formula & space group & system & functional & remark & result \\
\hline
gas-phase dissociative ionization e⁻ + AlH(NEtMe) → Al(NEtMe)⁺ + H + 2 e⁻ & - & - & CCSD(T)//ωB97X-D3(BJ) & not checked against measurements & thermochemical threshold energy at 0 K 9.57 eV \\
self-standing CeO2(111) film of 5 cationic layers derived from the bulk Fm-3m fluorite structure & - & with 7 H2O taken up on each face per 51 Å² cell & one-shot HSE06 on r²SCAN+rVV10 orbitals and geometries & not checked against measurements; some molecules are loosely bound and turn easily; sensitive to the arrangement of H; one-shot gaps come out too wide in this compound; the k-mesh can miss a band edge & electron affinity (from the bulk band edge, mean of both faces) 2.10 eV \\
β-Si3N4(0001) with 6.0 × 10¹⁴ cm⁻² OH and 6.0 × 10¹⁴ cm⁻² NH & - & reaction N-H* + Ru(dmpd)2 → N-Ru(dmpd)* + Hdmpd (Ru(dmpd)2 = bis(2,4-dimethylpentadienyl)ruthenium), 1.50 nm² cell & HSE06-D3(BJ)//r²SCAN+rVV10 & r2SCAN+rVV10 missed its lab check on barriers; a higher saddle may lie on the way; the slab has a lower form & activation barrier (from the adsorbed state) 2.23 eV; transition-state energy (relative to the separated reactants) 1.27 eV \\
CH3N on Al-terminated Al3Ta(110) & - & - & optB88-vdW//rev-vdW-DF2 & the same calculation in rev-vdW-DF2 missed its lab check & formation energy (against CH4(g), NH3(g) and H2(g)) -0.15 eV \\
CoSi2 & #225 & fluorite-type structure, in compression along [100], other stresses relaxed & RPBE & - & true compressive stress (at 0.8% compressive strain) 0.96 GPa; true compressive stress (at 2% compressive strain) 2.58 GPa; true compressive stress (at 4% compressive strain) 5.76 GPa; true compressive stress (at 6% compressive strain) 9.74 GPa; true compressive stress (at 8% compressive strain) 14.7 GPa; true compressive stress (at 10% compressive strain) 20.7 GPa \\
clean C54 TiSi2(001) surface & - & surface Ti atom (bonded to 6 Si, and to 5 C of the adsorbate; 0.5 Å above the adsorbate-free surface's top heavy atom) beside intact adsorbed Pt(MeCp)Me3, coverage 0.64 per nm² & r²SCAN on r²SCAN+rVV10 geometries & the thin slab distorts; the surface is metastable, as it has a lower form; partly dissociated, with a bond stretched by over 18%; at best metastable, as a reacted form is lower & Bader charge of Ti (ground state) 1.39 e; Bader charge of Ti (with the core hole, counting its charge) 0.99 e \\
wurtzite GaN with Ca on 25% of the cation sites and Hf on 25% of the cation sites & - & stress-free, one quasi-random Ga24Ca12Hf12N48 cell & r2SCAN & not checked against measurements & longitudinal sound speed along c at open circuit 5.52 km/s \\
the gas-phase dissociative electron attachment e⁻ + MeNH2 → NHMe + H⁻ & - & parent molecule: methylamine & PBE0-D3(BJ)//ωB97X-D3(BJ) & not checked against measurements & thermochemical threshold energy at 0 K 3.46 eV \\